First-principles data

When gaseous Al(iBu)Cl2 (name: dichloro(isobutyl)aluminium) is calculated with binary-encounter-Bethe (BEB) theory on Hartree-Fock orbitals with an ωB97M-V threshold (remark: this method missed its lab check), the maximum total electron-impact ionization cross section is 19.0 Å².
When gaseous SnMe3(SiMe3) (name: trimethyl(trimethylsilyl)tin) is calculated with binary-encounter-Bethe (BEB) theory on G0W0 levels//ωB97X-D3(BJ) (remark: this method missed its lab check), the maximum total electron-impact ionization cross section is 28.0 Å².
We ran binary-encounter-Bethe (BEB) theory on G0W0 levels//ωB97X-D3(BJ) on gaseous BCl2(hfac) (name: dichloro(hexafluoroacetylacetonato)borane) (remark: this method missed its lab check) and found that its maximum total electron-impact ionization cross section is 25.1 Å².
When gaseous Ga(O)H (name: hydridooxogallium) is calculated with binary-encounter-Bethe (BEB) theory on Hartree-Fock orbitals with an ωB97M-V threshold (remark: this method missed its lab check), the maximum total electron-impact ionization cross section is 5.38 Å².
We ran binary-encounter-Bethe (BEB) theory on G0W0 levels//ωB97X-D3(BJ) on gaseous Si(OH)(OEt) (name: ethoxo(hydroxo)silicon) (remark: this method missed its lab check) and found that its maximum total electron-impact ionization cross section is 12.7 Å².
When gaseous GaMe(NMe2)2 (name: bis(dimethylamido)(methyl)gallium) is calculated with binary-encounter-Bethe (BEB) theory on G0W0 levels//ωB97X-D3(BJ) (remark: this method missed its lab check), the maximum total electron-impact ionization cross section is 23.9 Å².
When gaseous BMe3(AsH3) (name: (arsine)trimethylboron) is calculated with binary-encounter-Bethe (BEB) theory on Hartree-Fock orbitals with an ωB97M-V threshold (remark: this method missed its lab check), the maximum total electron-impact ionization cross section is 15.9 Å².
We ran binary-encounter-Bethe (BEB) theory on G0W0 levels//ωB97X-D3(BJ) on gaseous PH2(iPr) (name: isopropylphosphine) (remark: this method missed its lab check) and found that its maximum total electron-impact ionization cross section is 13.5 Å².